Computed values

[ωB97M-V//ωB97X-D3(BJ)] reaction Cr(CO)5(NH3)⁺(g) → Cr(CO)4(NH3)(g) + CO⁺(g) (remark: not checked against measurements; far from the other functionals; the double hybrid and the other functionals disagree): dissociation energy at 0 K = 8.81 eV
[ωB97M-V//ωB97X-D3(BJ)] gas-phase dissociation La(NEtMe)2(OH)⁺ → La(NEtMe)(OH) + NEtMe⁺ (rearranged) (remark: not checked against measurements): dissociation energy at 0 K = 2.23 eV
[ωB97M-V//ωB97X-D3(BJ)] gas-phase dissociation SiMe3(hfac)⁺ (in loosely held pieces) → SiMe3⁺ + hfac, hfac: hexafluoroacetylacetonato (remark: not checked against measurements): dissociation energy at 0 K = 2.26 eV
[ωB97M-V//ωB97X-D3(BJ)] gas-phase dissociation V(NMe2)3⁺ → V(NMe2)2 + NMe2⁺ (rearranged) (remark: not checked against measurements): dissociation energy at 0 K = 2.74 eV